formula & space group & system & method & remark & result \\
\hline
PtCu2Ni4 & P-1 & - & PET-OMat-S (machine-learned potential) & - & formation energy from the elements 0.0 eV per atom \\
TeSe & P212121 & - & DFT (PBEsol) & - & lattice constant a 6.303 Å; lattice parameter b 6.568 Å; lattice constant c 11.01 Å; density 6.019 g/cc; ⟨dNN⟩ 2.651 Å; shortest nearest-neighbor distance 2.553 Å \\
monoclinic Ga2B3N5 & No. 8 & neutral Ga vacancy (site 2 of 2), calculated in a cell of 30 atoms & DD-PBE0 & - & calculated maximum bandgap in the neighbourhood of the Fermi energy 2.287 eV; calculated E_LUMO − E_HOMO 1.302 eV; total spin magnetic moment of the cell 2.997 μ_B; maximum local spin moment 0.520 μ_B \\
orthorhombic In2CrSe4 & No. 74 & neutral antisite In on the Se sublattice (next to 2 Cr and 2 In), calculated in a cell of 28 atoms & hybrid DFT (HSE06) & - & DOS near EF (about ±0.4 eV) 0.145 states/eV per atom; spin polarization around the Fermi energy 14.22 %; total spin magnetic moment of the cell 14.7 μ_B; maximum local spin moment 3.563 μ_B \\
trigonal Zr5Te6 & No. 164 & Lu substituting for Zr (site 1 of 4), substitution level 1/15 & DFT (r2SCAN) & - & lattice constant a 11.89 Å; lattice constant c 7.111 Å; average distance from the dopant site to its 6 nearest neighbors 3.026 Å; per-atom volume change ΔV/V0 0.684 % \\
trigonal MoW2TaP4 & No. 156 & Bi substituting for W (site 1 of 2), substitution level 1/8 & DFT (r2SCAN) & - & DOS near EF (about ±0.4 eV) 0.380 states/eV per atom \\
monoclinic Al2Zn2Mg7 & No. 12 & (010) slab, 8.2 Å slab & hybrid DFT (HSE06) & doubtful & DOS near EF (about ±0.2 eV) 0.312 states/eV per atom \\
tetragonal AuInSr2N2 & No. 99 & - & vdW-DF-C09 & doubtful: it includes the strain energy of another functional's geometry & alloy formation enthalpy from the P4/nmm parent compounds SrInN and SrAuN -63.54 meV atom⁻¹ \\